Simulation summary

VMn2Si in No. 123, biaxially strained by +3% in the (001) plane, cell otherwise fixed | PBEsol | density of states within about 0.2 eV of the Fermi level 0.771 states/eV per atom | mean Fermi velocity 2.340 10⁵ m/s | spin polarisation near the Fermi level -69.16 % | largest spin moment on one atom 0.640 μB | magnetocrystalline anisotropy (positive for an easy axis) -0.007 meV/atom | magnetocrystalline anisotropy per volume (positive for an easy axis) -0.096 MJ/m³